DFT results

Compound, Space group, Case, Method, Remark, Result
monoclinic (P21/c) Hf0.25Zr0.75O2 with Ti on 6.25% of the cation sites, -, "stress-free, one quasi-random Zr23Hf7Ti2O64 cell", HSE06, not checked against measurements, shortest cell edge in the pseudocubic setting 5.125 Å; intermediate pseudo-cubic cell parameter 5.170 Å; longest pseudocubic lattice parameter 5.310 Å
"Si(111), with one OH on each top Si atom", -, "ordered monolayer of the aminosilane C22H49NSi (O-H* + R-SiMe2(NMe2) → O-SiMe2R* + HNMe2, R = octadecyl), 2-molecule cell, 2.23 molecules/nm²", rev-vdW-DF2, -, no. of gauche bonds in tails 0 per cell; number of adsorbate–surface bonds averaged over the molecules 1 per molecule; mean bond length between adsorbate Si and surface O 1.67 Å
Sb adatom on bare GaN(10-10), -, -, transition-state theory on HSE06//r²SCAN+rVV10 with r²SCAN+rVV10's prefactor, "the same calculation in r2SCAN+rVV10 missed its lab check on barriers; assumes that the spin changes freely along the path; the prefactor is assumed, and may be tenfold off", "rate constant k_hop(25 °C) per path, second easiest direction 5e-19 s⁻¹; rate constant k_hop(100 °C) per path, second easiest direction 7.4e-13 s⁻¹; rate constant k_hop(250 °C) per path, second easiest direction 8e-06 s⁻¹; rate constant k_hop(400 °C) per path, second easiest direction 0.064 s⁻¹"
Si diffusion along the Σ11 (332)[1-10] symmetric tilt grain boundary in bcc Mo, -, -, PBEsol, the same calculation in r2SCAN missed its lab check, E_seg relative to the most stable bulk Mo site (negative = bound) -0.51 eV
amorphous Ga-Zn oxide (Ga:Zn = 5:1), -, "O atom (bonded to 1 Ga and 2 Zn; 3.36 Å from the defect) at an O vacancy holding one H (charge -1; as H on metal; the missing O was bonded to 3 Ga and 1 Zn; nearest metals Ga at 1.6 Å, Ga at 1.7 Å, Ga at 2.3 Å, Zn at 2.6 Å and Ga at 3.4 Å)", HSE06 on r²SCAN geometries, such values missed their lab check; a learned potential made the glass; metals trap two of the electrons, oxygen-17 quadrupolar coupling C_Q 5.24 MHz
"GeH2(SiH3)-SiH3 + H2O2 reaction in water (Ge–Si bond oxidation, cluster model of SiGe)", -, "c(etchant) = 1 mol dm⁻³, one-step oxidation, no extra explicit water molecules", PBE0-D3(BJ)/SMD//B3LYP-D4, this method missed its lab check; the change with temperature is unreliable; another saddle is lower in this method; ωB97M-V's barriers for Ge and SiGe are far above those from measured etch rates, "log₁₀(k_TST/s⁻¹) per bond (80 °C, [etchant] = 1 M) -12.5"
cubic Y2O3, -, "Al-on-Y substitution, Y sublattice position coordinated by 6 O atoms, mean separation 2.28 Å, total spin magnetization 2 μB (charge state +2), 1 μB (charge state +1)", HISS + one-dimensional multiphonon theory with HSE06 coupling, "the host also self-traps holes; such values missed their lab check badly, and real capture can be far faster", "hole trapping cross-section at room temperature, direct multiphonon mechanism, trap charge +1 before capture 4.3e-19 cm²"
alpha-quartz GeO2, "P3121, trigonal", "Ge-site vacancy, total magnetization (μB): 1 for q = -1, 0 for q = -2, metastable minimum for q = -1", HSE06, "one charge is never the lowest (negative U); the carrier changes its orbital on the way; one vibration describes it poorly; from an extrapolated curve; such barriers missed their lab check, and real ones can be far lower", electron capture barrier from Marcus theory (initial charge state -1) 0.01 eV; hole capture barrier from Marcus theory (initial charge state -2) 0.25 eV